First-principles data

| Compound | Symmetry | Method | Remark | Result |
|---|---|---|---|---|
| F$_2$Mn$_2$OS$_2$Sr$_2$ | I4/mmm, No. 139 | HSE | - | mean atomic volume 17.1 Å3/atom |
| AgCdNaO$_4$Pb | I$\bar{4}$, No. 82 | GGA-PBEsol | - | bulk elastic modulus 72 GPa |
| CuZn$_2$Zr$_3$ | P4/mmm, No. 123 | LDA (VWN) | - | density of states within about 0.2 eV of the Fermi energy 0.805 states/eV per atom |
| Mo$_3$N$_6$WZr$_2$ | P312, No. 149 | PET-OMat-S (machine-learned potential) | - | bulk elastic modulus 293 GPa |
| NiPt$_2$W | I4/mmm, No. 139 | SOGGA11 | - | mean atomic volume 14.4 Å3/atom |
| PtRuW$_2$ | P4/mmm, No. 123 | MS2 | doubtful | density of states within about 0.2 eV of the Fermi energy 0.470 states/eV per atom |
| HgMoO$_6$Sr$_2$ | I4/m, No. 87 | SevenNet-0 (machine-learned potential) | without LO-TO splitting | maximum zone-center phonon frequency (no LO-TO splitting) 756 cm-1 |
| Sr3Ca3PbS8 | R-3m | DFT-LDA | doubtful: it includes the strain energy of another functional's geometry | enthalpy of formation -1.85 eV/atom |